Compound  Space group  Functional  Result
Ba3ZnMo2O9  C2  r2SCAN+U  hole mass along the b-axis 2.7 mₑ; valence-band hole effective mass at an angle of 7° to c 5.0 mₑ; effective hole mass along a direction tilted 7° from the normal to the b–c plane 7.5 mₑ
C15H11Cl2N3O2S  P-1  r2SCAN+rVV10  hole effective mass at 3° from the a axis 6.2 mₑ; mh* (10° from c*) 37 mₑ
C5H6Br2N2  Cmce  r2SCAN+rVV10  hole effective mass along the a axis 1.1 mₑ; hole mass along the b-axis 14 mₑ; hole effective mass along c 24 mₑ
Rb3NaMn2O8  P-3m1  r2SCAN+U  hole effective mass mh* in the (001) plane 4.4 mₑ; hole effective mass along c 12 mₑ
NH4NiMoSe4  P1  r2SCAN+rVV10  valence-band hole effective mass at an angle of 19° to c 1.2 mₑ; hole effective mass along a direction 25° from [11−1] 1.7 mₑ; hole effective mass along a direction 23° from [1−1−1] 6.4 mₑ
Rb2AcSbTe4  P2/m  r2SCAN+rVV10  hole effective mass along the a axis 0.60 mₑ; hole mass along the b-axis 1.5 mₑ; hole effective mass perpendicular to the ab plane 42 mₑ
Al2SbP  P-4m2  r2SCAN+rVV10  hole effective mass mh* in the (001) plane 0.30 mₑ; hole effective mass along c 0.55 mₑ
Cs2PbO2  P-1  r2SCAN+rVV10  hole effective mass mh* at 9° from the b* axis 1.2 mₑ; hole effective mass at 8° from the a axis 3.5 mₑ; hole effective mass perpendicular to the ab plane 33 mₑ
tetragonal CsAuBr3 perovskite  I4/mmm  r2SCAN+rVV10  hole effective mass mh* in the (001) plane 0.12 mₑ; hole effective mass along c 1.0 mₑ
CsCaI2Cl  P4/mmm  r2SCAN+rVV10  hole effective mass mh* in the (001) plane 0.81 mₑ; hole effective mass along c 21 mₑ
RaAg2O4  I41/a  r²SCAN  hole effective mass mh* in the (001) plane 5.7 mₑ; hole effective mass along c 5.2 mₑ
MnGaPaO5  C2/c  r2SCAN+U  hole effective mass at 20° from the a axis 2.5 mₑ; hole mass along the b-axis 2.8 mₑ; mh* (20° from c*) 4.6 mₑ
Hg2BeTe3  Cmc21  r2SCAN+rVV10  hole effective mass along the a axis 0.27 mₑ; hole mass along the b-axis 0.59 mₑ; hole effective mass along c 0.96 mₑ
Ba2TiO3F  P4/nmm  r2SCAN+U  hole effective mass mh* in the (001) plane 5.8 mₑ
Ca(H2SO4)2(HSO4)2  P-1  r2SCAN+rVV10  hole effective mass at 3° from the a axis 3.9 mₑ; hole effective mass along a direction 19° from [01−1] 28 mₑ
Na4In3AlS8  R-3m  r²SCAN  hole effective mass mh* in the (001) plane 0.62 mₑ; hole effective mass along c 12 mₑ
Tl2CdFeCl6  P4mm  r2SCAN+U+rVV10  hole effective mass mh* in the (001) plane 15 mₑ; hole effective mass along c 16 mₑ
Na4CuAgAs2  C2/m  r²SCAN  mh* (4° from c*) 0.34 mₑ; hole mass along the b-axis 0.94 mₑ; hole effective mass at 4° from the a axis 1.4 mₑ
HgInS  C2/m  r2SCAN+rVV10  hole effective mass at 4° from the a axis 0.17 mₑ; mh* (4° from c*) 0.30 mₑ; hole mass along the b-axis 0.65 mₑ
CsNa2Bi  P-3m1  r2SCAN+rVV10  hole effective mass mh* in the (001) plane 1.3 mₑ; hole effective mass along c 2.2 mₑ
SrCdF4  I4_1/a  r²SCAN  hole effective mass mh* in the (001) plane 3.7 mₑ; hole effective mass along c 4.8 mₑ
Ag5PSe4Br2  Amm2  r2SCAN+rVV10  hole mass along the b-axis 0.66 mₑ; hole effective mass along c 1.6 mₑ; hole effective mass along the a axis 3.2 mₑ
Mg2FeWO6  P1  r2SCAN+U  hole effective mass along a direction 4° from [110] 19 mₑ
K4SrCl6  R-3c  r2SCAN+rVV10  hole effective mass mh* in the (001) plane 8.8 mₑ; hole effective mass along c 37 mₑ
tetragonal YOCl  P4/nmm  r²SCAN  hole effective mass mh* in the (001) plane 1.3 mₑ; hole effective mass along c 3.2 mₑ
K3Sr2TcO6  C2/m  r²SCAN  hole effective mass along the a axis 2.8 mₑ
Pb2OClF  Cmme  r²SCAN  hole effective mass along the a axis 1.6 mₑ; hole mass along the b-axis 2.2 mₑ; hole effective mass along c 3.0 mₑ
KNa2AcBr6  R3  r2SCAN+rVV10  hole effective mass mh* in the (001) plane 16 mₑ; hole effective mass along c 13 mₑ
C15H11NO3S  P-1  r2SCAN+rVV10  hole effective mass mh* at 21° from the b* axis 6.0 mₑ; hole effective mass at 3° from the a axis 6.5 mₑ
CuClF4  P2/c  r2SCAN+rVV10  hole effective mass along a direction 15° from [10−1] 9.7 mₑ; hole effective mass along a direction 2° from [101] 37 mₑ; hole mass along the b-axis 46 mₑ
KPO3  Pnma  r²SCAN  hole mass along the b-axis 2.3 mₑ; hole effective mass along c 9.9 mₑ; hole effective mass along the a axis 15 mₑ
K2NbBr4Cl2  C2/m  r2SCAN+rVV10  hole mass along the b-axis 10 mₑ; valence-band hole effective mass at an angle of 7° to c 25 mₑ